Simulation summary

Q: What does r2SCAN+rVV10 + transition-state theory with a kT/h prefactor give for a trivalent silicon defect (neighbors: 2 Ge + 1 O) near the interface of Si-lattice-matched strained Si0.75Ge0.25(001) with a HfO2-on-SiO2 dielectric (0.4 Å into the Si0.75Ge0.25 from interface 4, the lower (001) face of Si0.75Ge0.25 against SiO2, total charge 0, reaction: Si• + HCl → Si-Cl + H) (remark: one path at one site in one model; the released atom ends up bonded, not free; not checked against measurements)?
A: The log10 of the zero-point-corrected forward rate per second (at 125 °C) is 3.4 and the log10 of the zero-point-corrected forward rate per second (at 400 °C) is 7.5.

Task: estimate the r2SCAN result for W (Im-3m) (in uniaxial strain normal to (110), lateral lattice held).
Answer: longitudinal modulus (at small strain) 540 GPa

Q: What does r2SCAN+rVV10 give for a free-standing (100) film of 6 cation layers cut from non-polar orthorhombic (Pbcn) HfO2 (indexed on a 4.9 × 5.7 × 5.2 Å cell, with 1 × (O replaced by 2 F) on each face per 30 Å² cell) (remark: not checked against measurements)?
A: The mean bond length of O bound to 3 cations (at the surface) is 2.09 Å and the mean Bader charge of O bound to 3 cations (at the surface) is -1.31 e.

Task: estimate the PBE0-D3(BJ)//ωB97X-D3(BJ) result for the formation of the BrF4⁺/F⁻ ion pair in electron collisions with free BrF5 molecules (remark: not checked against measurements).
Answer: thermochemical threshold energy at 0 K 9.96 eV

Task: estimate the r2SCAN result for interstitial C at the coincidence interface of tetragonal MoSi2(110) with TiN(001) (most favourable interstitial site, a single solute atom per 1.06 nm², 6:12 in-plane cell ratio, misoriented by 1.7°, TiN strained 2.7%/-3.8%) (remark: not checked against measurements; an idealized interface, with no sites tried inside the TiN).
Answer: segregation energy from an interstitial site in bulk MoSi2 (negative if bound) -3.67 eV

Task: estimate the HSE06 on r2SCAN geometries result for the intrinsic-type stacking fault on the (111) plane of InAs (F-43m, No. 216) (ε_⊥ = +3% (tension positive), energies as enthalpies at the resulting constant normal stress, period 51 Å) (remark: not checked against measurements; the cell has little or no gap; a shift away from the gap comes only from the repetition).
Answer: theoretical band gap narrowing -0.005 eV, valence band edge relative to the perfect crystal's 0.006 eV and conduction band edge relative to the perfect crystal's 0.011 eV

Task: estimate the scalar-relativistic r2SCAN result for an isolated S⁰–Rb⁰ atom pair (lowest potential curve found, separated-atom asymptote set to zero) (remark: not checked against measurements).
Answer: interaction energy (0.2 Å apart) 10948.1 eV, interaction energy (0.25 Å apart) 6717.4 eV, interaction energy (0.3 Å apart) 4373.5 eV, interaction energy (0.35 Å apart) 3010.4 eV, interaction energy (0.4 Å apart) 2171.4 eV and interaction energy (0.45 Å apart) 1602.4 eV

Q: What does r2SCAN give for interstitial-type H defect near the boundary of non-crystalline Hf0.5Zr0.5O2 on non-crystalline SiO2 (d = 4.5 Å from interface 1 into a-Hf0.5Zr0.5O2, bonding: 1 O (q = +2), 1 Hf + 1 Zr (q = -2), E_F = VBM of a-Hf0.5Zr0.5O2, reference: molecular H2) (remark: one site in one model; not checked against measurements)?
A: The formation energy (charge +2) is -2.50 eV, the formation energy (charge +1) is -2.82 eV and the formation energy (charge -2) is 7.80 eV.

Task: estimate the transition-state theory on RPBE with PBEsol's prefactor result for a single Cu adatom at a B step (with a triangular microfacet), with Ru in every second site of its edge, of Cu(111) (remark: the same calculation in r2SCAN+rVV10 missed its lab check on barriers; the added element's arrangement is assumed).
Answer: rate per path of hopping along the step's foot (25 °C) 1.6e+07 s⁻¹, rate per path of hopping along the step's foot (100 °C) 1.8e+08 s⁻¹, rate per path of hopping along the step's foot (250 °C) 2.7e+09 s⁻¹ and rate per path of hopping along the step's foot (400 °C) 1.3e+10 s⁻¹

Q: What does ωB97M-V//ωB97X-D3(BJ) give for the product complex of the gas-phase ligand exchange Co(CH2CHCH2)(CO)3 + AlH3 → CoH(CO)3 + AlH2(CH2CHCH2) (singlet) (remark: not checked against measurements)?
A: The enthalpy at 298 K relative to the separated reactants is -103.9 kJ/mol.

Task: estimate the rev-vdW-DF2//r2SCAN+rVV10 result for the reaction O-H* + Mo(NtBu)2(NMe2)2 → O-Mo(NtBu)2(NMe2)* + HNMe2 (Mo(NtBu)2(NMe2)2 = bis(tert-butylimido)bis(dimethylamido)molybdenum) at a full inhibitor layer of trimethoxy(propyl)silane (bound by Si(nPr)(OMe)3 + H* → SiC5H13O2* + CH4O; 2.8 per nm²), less one molecule per cell, on non-crystalline SiO2 with 4.1 surface OH groups per square nanometer (1.45 nm² surface unit cell) (remark: not checked against measurements; one patch of a glass that a learned potential made; the slab has a lower form).
Answer: transition-state energy (relative to the separated reactants) 0.01 eV, activation barrier (from the adsorbed state) 0.86 eV, reaction energy (from the separated reactants to the adsorbed products) -0.51 eV and reaction energy (from the separated reactants to the separated products) 0.45 eV

Q: What does LAK on r2SCAN geometries give for an In atom (bonded to 6 O; 2.54 Å from the defect) at interstitial H (charge -1; as H on metal; nearest metals Zn at 1.7 Å, Zn at 1.9 Å, In at 2.5 Å, Zn at 2.6 Å and Zn at 2.7 Å) in amorphous In-Zn oxide (In:Zn = 1:5) (remark: such values missed their lab check, which had only other elements; a learned potential made the glass; usually not the lowest form at this charge)?
A: The quadrupole coupling C_Q of ¹¹⁵In is 117 MHz.